DFT results

HISS predicts that arsenic at the silicon position neighboring vanadium at the silicon position in 4H-SiC (space group P6<sub>3</sub>mc) (on the hexagonal site of Si and the quasi-cubic site of Si, net spin 1 μB at charge +1 and 2 μB at charge 0) (remark: such barriers missed their lab check, and real ones can be far lower) has a classical barrier to electron trapping by the defect in charge state +1, from configuration-coordinate curves of 1.90 eV, a Marcus barrier height for electron trapping at the defect with charge +1 of 1.71 eV and a Marcus hole-capture barrier, q = 0 of 0.73 eV. HISS gives gold at the aluminum position in wurtzite AlN (net spin 3 μB at charge +1 and 2 μB at charge 0) (remark: such barriers missed their lab check, and real ones can be far lower) a classical barrier for hole capture at charge state 0 (configuration-coordinate diagram) of 0.40 eV and a Marcus hole-capture barrier, q = 0 of 0.41 eV. HSE06 predicts that phosphorus at the oxygen position in rutile SnO<sub>2</sub> (net spin 1 μB at charge +4 and 0 μB at charge +3) (remark: it has rearranged away from the named sites; one charge is never the lowest (negative U); the same atoms are lower as another defect; an unsure charge correction; such barriers missed their lab check, and real ones can be far lower) has a classical barrier for hole capture at charge state +3 (configuration-coordinate diagram) of 1.16 eV. HSE06 gives a substitutional platinum impurity neighboring a fluorine interstitial defect in diamond cubic Si (net spin 0 μB at charge +1 and 1 μB at charge 0, in a metastable form at charge +1) (remark: from an extrapolated curve; such barriers missed their lab check, and real ones can be far lower) a classical barrier to electron trapping by the defect in charge state +1, from configuration-coordinate curves of 0.46 eV and a classical barrier for hole capture at charge state 0 (configuration-coordinate diagram) of 0.51 eV. HISS predicts that silicon at the aluminum position neighboring a hydrogen interstitial defect in alpha-Al<sub>2</sub>O<sub>3</sub> (net spin 1 μB at charge -1 and 0 μB at charge -2, in a metastable form at charge -2) (remark: such barriers missed their lab check, and real ones can be far lower) has a classical barrier to electron trapping by the defect in charge state -1, from configuration-coordinate curves of 0.03 eV and a Marcus barrier height for electron trapping at the defect with charge -1 of 0.03 eV. HISS gives As on N's site next to As on N's site in wurtzite GaN (space group P63mc) (net spin 0 μB at charge +2 and 1 μB at charge +1) (remark: such barriers missed their lab check, and real ones can be far lower) a classical barrier to electron trapping by the defect in charge state +2, from configuration-coordinate curves of 0.74 eV, a Marcus barrier height for electron trapping at the defect with charge +2 of 0.63 eV, a classical barrier for hole capture at charge state +1 (configuration-coordinate diagram) of 0.10 eV and a Marcus hole-capture barrier, q = +1 of 0.03 eV. HSE06 predicts that magnesium at the titanium position in rutile TiO<sub>2</sub> (space group P4<sub>2</sub>/mnm) (net spin 0 μB at charge 0 and 1 μB at charge -1, in a metastable form at charge -1) (remark: the same atoms are lower as another defect; one charge is never the lowest (negative U); depends on the cell's size; from an extrapolated curve; such barriers missed their lab check, and real ones can be far lower) has a classical barrier to electron trapping by the defect in charge state 0, from configuration-coordinate curves of 0.07 eV and a Marcus barrier height for electron trapping at the defect with charge 0 of 0.07 eV. HISS predicts that chromium at the hafnium position in HfZrO<sub>4</sub> (space group Pc) (net spin 3 μB at charge -1 and 4 μB at charge -2) (remark: from an extrapolated curve; such barriers missed their lab check, and real ones can be far lower) has a classical barrier to electron trapping by the defect in charge state -1, from configuration-coordinate curves of 0.01 eV.